InAlN2 (space group R3m) by PBE0 → calculated direct gap Eg,dir 2.170 eV; vs experiment: Al0.5In0.5N (alloy, wurtzite, P63mc): optical gap = 2.56 eV (film, sputtered on sapphire, degenerate n-type 10^20-10^21 cm-3, Burstein-Moss shifted)
GaTe, two-dimensional structure, -0.5% biaxial strain in its plane by PBE0@PBE → calculated direct gap Eg,dir 2.748 eV
Sr2PbSnO6 (space group C2/m) by GW (G0W0@PBE) → calculated direct gap Eg,dir 1.622 eV
BiSbSe3, two-dimensional structure, +1% biaxial strain in its plane by DFT (PBEsol) → calculated direct gap Eg,dir 0.979 eV
In2ClBr, sheet by DFT (r2SCAN) → calculated direct gap Eg,dir 2.859 eV
W3MoSe6Te2 (space group P3m1) by HSE06@PBE → calculated direct gap Eg,dir 1.757 eV
SrPbSn2O6 (space group P4/mmm) by HSE06@PBE → calculated direct gap Eg,dir 4.167 eV
SiSe2 (space group P3121), -1% biaxial strain in the (0001) plane by MS2 → calculated direct gap Eg,dir 2.005 eV
LiGaSSe, two-dimensional structure, on the lattice of InGaSSe by hybrid DFT (HSE06) → calculated direct gap Eg,dir 0.898 eV
Y9Sc2InN12 (space group C2/m) by DFT (PBE) → calculated direct gap Eg,dir 1.056 eV
TiNiGe half-Heusler by DFT (r2SCAN) → calculated direct gap Eg,dir 1.653 eV
MgTe (space group Fm-3m), +1% biaxial strain in the (001) plane by DFT (r2SCAN) → calculated direct gap Eg,dir 2.754 eV; vs experiment: unstrained MgTe (zincblende, F-43m): band gap = 3.4 eV (direct, low temperature)